- Na4SeSO8 (#22): GGA-PBEsol energy of formation -1.6 eV/atom
- Cd3ZnTe4 (#215): RPBE (remark: doubtful: it includes the strain energy of another functional's geometry) energy of formation -0.5 eV/atom
- Hf2N2Se (#164): PET-OMat-S (machine-learned potential) energy of formation -1.7 eV/atom
- HfTi2C3 (#71): SevenNet-0 (machine-learned potential) energy of formation -0.9 eV/atom